When LiAlSiO4·H2O (space group Pna21) is calculated with DFT (r2SCAN), the Li RMS displacement per axis at 298 K is 0.115 angstrom, the Al RMS displacement per axis at 298 K is 0.074 angstrom, the H RMS displacement per axis at 298 K is 0.257 angstrom, the Si RMS displacement per axis at 298 K is 0.073 angstrom and the O RMS displacement per axis at 298 K is 0.113 angstrom.

When LiYS2 (lithium yttrium sulfide) (space group #166) is calculated with DFT (r2SCAN), the Li RMS displacement per axis at 298 K is 0.196 angstrom, the Y RMS displacement per axis at 298 K is 0.088 angstrom and the S RMS displacement per axis at 298 K is 0.091 angstrom.

We ran r2SCAN+rVV10 on K8Bi2Se (potassium bismuth selenide) (space group #71) and found that its K RMS displacement per axis at 298 K is 0.209 angstrom, its Bi RMS displacement per axis at 298 K is 0.146 angstrom and its Se RMS displacement per axis at 298 K is 0.196 angstrom.

When Pr4O4Se3 (space group #38) is calculated with DFT (r2SCAN), the Pr RMS displacement per axis at 298 K is 0.076 angstrom, the O RMS displacement per axis at 298 K is 0.084 angstrom and the Se RMS displacement per axis at 298 K is 0.103 angstrom.

We ran DFT (r2SCAN) on Sr3Ga3Ge2SbO14 (space group #150) and found that its Sr RMS displacement per axis at 298 K is 0.087 angstrom, its Ga RMS displacement per axis at 298 K is 0.075 angstrom, its Ge RMS displacement per axis at 298 K is 0.074 angstrom, its Sb RMS displacement per axis at 298 K is 0.067 angstrom and its O RMS displacement per axis at 298 K is 0.099 angstrom.

We ran DFT (r2SCAN) on the Ti-Mn-Pt-Al compound TiMnPtAl (space group #216) and found that its Ti RMS displacement per axis at 298 K is 0.057 angstrom, its Mn RMS displacement per axis at 298 K is 0.057 angstrom, its Pt RMS displacement per axis at 298 K is 0.054 angstrom and its Al RMS displacement per axis at 298 K is 0.065 angstrom.

We ran DFT (r2SCAN) on Ba3Al10TiO20 (barium aluminum titanium oxide) (space group #12) and found that its Ba RMS displacement per axis at 298 K is 0.089 angstrom, its Al RMS displacement per axis at 298 K is 0.065 angstrom, its Ti RMS displacement per axis at 298 K is 0.065 angstrom and its O RMS displacement per axis at 298 K is 0.082 angstrom.

When Li4P2O7 (space group P-1) is calculated with DFT (r2SCAN), the Li RMS displacement per axis at 298 K is 0.116 angstrom, the P RMS displacement per axis at 298 K is 0.079 angstrom and the O RMS displacement per axis at 298 K is 0.101 angstrom.

We ran DFT (r2SCAN) on YAgS2 (yttrium silver sulfide) (space group #156) and found that its Ag RMS displacement per axis at 298 K is 0.177 angstrom, its Y RMS displacement per axis at 298 K is 0.104 angstrom and its S RMS displacement per axis at 298 K is 0.104 angstrom.

When NiSeO3 (space group Pnma) is calculated with r2SCAN+U, the Ni RMS displacement per axis at 298 K is 0.072 angstrom, the Se RMS displacement per axis at 298 K is 0.065 angstrom and the O RMS displacement per axis at 298 K is 0.079 angstrom.

We ran r2SCAN+rVV10 on pyrite-type CdSe2 and found that its Cd RMS displacement per axis at 298 K is 0.135 angstrom and its Se RMS displacement per axis at 298 K is 0.107 angstrom.

When the Ca-Au-Al compound CaAu3Al7 (space group #167) is calculated with DFT (r2SCAN), the Ca RMS displacement per axis at 298 K is 0.086 angstrom, the Au RMS displacement per axis at 298 K is 0.075 angstrom and the Al RMS displacement per axis at 298 K is 0.090 angstrom.

When RbLiHfS3 (rubidium lithium hafnium sulfide) (space group #63) is calculated with DFT (r2SCAN), the Rb RMS displacement per axis at 298 K is 0.138 angstrom, the Li RMS displacement per axis at 298 K is 0.117 angstrom, the Hf RMS displacement per axis at 298 K is 0.090 angstrom and the S RMS displacement per axis at 298 K is 0.093 angstrom.

When Ba2SrO3 (barium strontium oxide) (space group #70) is calculated with DFT (r2SCAN), the Ba RMS displacement per axis at 298 K is 0.093 angstrom, the Sr RMS displacement per axis at 298 K is 0.088 angstrom and the O RMS displacement per axis at 298 K is 0.107 angstrom.

We ran DFT (r2SCAN) on Cu2MnAlSe4 (copper manganese aluminum selenide) (space group #82) and found that its Cu RMS displacement per axis at 298 K is 0.129 angstrom, its Mn RMS displacement per axis at 298 K is 0.118 angstrom, its Al RMS displacement per axis at 298 K is 0.109 angstrom and its Se RMS displacement per axis at 298 K is 0.108 angstrom.

We ran DFT (r2SCAN) on MgUB2O7 (space group #57) and found that its Mg RMS displacement per axis at 298 K is 0.081 angstrom, its U RMS displacement per axis at 298 K is 0.072 angstrom, its B RMS displacement per axis at 298 K is 0.092 angstrom and its O RMS displacement per axis at 298 K is 0.112 angstrom.